{"compound": "CHfZr", "space_group": "Pmn2_1", "method": "LDA", "formation energy [eV per atom]": -0.64}
{"compound": "Mg2Zn", "space_group": "C2/c", "method": "WC", "remark": "doubtful: it includes the strain energy of another functional's geometry", "formation energy [eV per atom]": -0.02}